Calculated properties

We ran r2SCAN+rVV10 on Ag1 Na3 O2 (Ibam, #72) and found that its mass per unit volume is 4.06 g/cm3, its formation energy with respect to competing phases is -36 meV per atom and its cohesion energy is 3.22 eV per atom.
We ran r2SCAN+rVV10 on S3 Se1 Zn4 (P$\bar{4}$3m, #215) and found that its mass per unit volume is 4.51 g/cm3, its formation energy with respect to competing phases is 8 meV per atom and its cohesion energy is 3.26 eV per atom.
When Bi2 Ge1 Te4 (trigonal, R-3m) is measured, the density is 7.512 g/cm³ (calculated from X-ray cell). We ran r2SCAN+rVV10 on Bi2 Ge1 Te4 (R3m, #160) and found that its mass per unit volume is 7.28 g/cm3, its formation energy with respect to competing phases is 33 meV per atom and its cohesion energy is 2.92 eV per atom.
We ran r2SCAN+rVV10 on Zr2Se3S3 (Pm) and found that its mass per unit volume is 4.78 g/cm3, its formation energy with respect to competing phases is 4 meV per atom and its cohesion energy is 5.02 eV per atom.
We ran HSE06 on Sr3CaTi4O12 (Im-3m) and found that its mass per unit volume is 4.87 g/cm3 and its formation energy with respect to competing phases is 16 meV per atom.
When Co1 Sc1 (Pm$\bar{3}$m, #221) is calculated with r2SCAN, the mass per unit volume is 5.58 g/cm3, the formation energy with respect to competing phases is -77 meV per atom, the cohesion energy is 4.67 eV per atom and the DOS(E$_F$) is 0.28 per eV per atom.
We ran r2SCAN+rVV10 on As4 Cd2 Ge1 Sn1 (I$\bar{4}$, #82) and found that its mass per unit volume is 5.62 g/cm3, its formation energy with respect to competing phases is 3 meV per atom and its cohesion energy is 2.96 eV per atom.
We ran r2SCAN on Ga1 Li1 S4 Zn2 (I$\bar{4}$2m, #121) and found that its mass per unit volume is 3.55 g/cm3, its formation energy with respect to competing phases is 2 meV per atom and its cohesion energy is 3.47 eV per atom.
When S1 Sb4 Sc5 (C2/m, #12) is calculated with r2SCAN, the mass per unit volume is 5.18 g/cm3, the formation energy with respect to competing phases is 42 meV per atom, the cohesion energy is 4.61 eV per atom and the DOS(E$_F$) is 0.27 per eV per atom.
Experiment gives K2 O12 P4 Sr1 (I-4) a density of 2.838 g/cm³ (tetragonal, X-ray diffraction). We ran r2SCAN on K2 O12 P4 Sr1 (I$\bar{4}$, #82) and found that its mass per unit volume is 2.84 g/cm3, its formation energy with respect to competing phases is -13 meV per atom and its cohesion energy is 5.29 eV per atom.
When TmCrO$_3$ (thulium orthochromite) (Pnma, #62) is calculated with r2SCAN, the mass per unit volume is 8.41 g/cm3 and the formation energy with respect to competing phases is -41 meV per atom.
We ran rev-vdW-DF2 on Br2 S1 Sc2 (R$\bar{3}$m, #166) and found that its mass per unit volume is 4.15 g/cm3, its formation energy with respect to competing phases is -41 meV per atom and its DOS(E$_F$) is 0.40 per eV per atom.
When Ba1 Cu1 O7 V2 (Pnma, #62) is calculated with r2SCAN+U, the mass per unit volume is 4.43 g/cm3 and the formation energy with respect to competing phases is -3 meV per atom.
When Bi1 Pt2 Te3 (P$\bar{3}$m1, #164) is calculated with r2SCAN+rVV10, the mass per unit volume is 10.71 g/cm3, the formation energy with respect to competing phases is 4 meV per atom, the cohesion energy is 4.11 eV per atom and the DOS(E$_F$) is 0.402 per eV per atom.
When Cd2 Hg2 Mg1 Te5 (I$\bar{4}$m2, #119) is calculated with r2SCAN, the mass per unit volume is 6.11 g/cm3, the formation energy with respect to competing phases is 4 meV per atom and the cohesion energy is 2.13 eV per atom.
When Y4Pt3Si (Pmm2) is calculated with r2SCAN, the mass per unit volume is 9.02 g/cm3, the formation energy with respect to competing phases is 18 meV per atom, the cohesion energy is 6.00 eV per atom and the DOS(E$_F$) is 0.62 per eV per atom.